First-principles data

NbI5 adsorbed on Si-terminated NbSi2(10-12) precovered with 5.2 I per nm² (1.53 nm² cell) was studied in r²SCAN+rVV10//rev-vdW-DF2 (remark: a rough estimate, and no saddle; the path's top lies elsewhere), where its energy to press the molecule through the layer, relative to the gas equals 1.38 eV. Ti(CH3)Cl3 adsorbed on Si-terminated C54-TiSi2(111) precovered with 5.9 I per nm² (1.36 nm² cell) was studied in rev-vdW-DF2 (remark: the layer has a lower arrangement that the search missed; a rough estimate, and no saddle; the path's top lies elsewhere), where its energy to press the molecule through the layer, relative to the gas equals 0.65 eV. TaF5 adsorbed on Al-terminated Al3Ta(110) precovered with 5.0 C2H5 per nm² (1.4 nm² cell) was studied in RPBE//rev-vdW-DF2 (remark: a rough estimate, and no saddle; the path's top lies elsewhere), where its energy to press the molecule through the layer, relative to the gas equals 2.57 eV. Within RPBE//rev-vdW-DF2, adsorbed Zn(C₂H₅)₂ on Mo(110) with preadsorbed Cl at 8.0 atoms/nm² (A = 1.12 nm²) (remark: a rough estimate, and no saddle) is found to have an energy to press the molecule through the layer, relative to the gas of 1.70 eV. Al(C2H5)3 adsorbed on Al-terminated θ-CuAl2(001) precovered with 3.3 (Cp) per nm² (1.83 nm² cell) was studied in rev-vdW-DF2 (remark: a rough estimate, and no saddle; the path's top lies elsewhere), where its energy to press the molecule through the layer, relative to the gas equals 0.88 eV.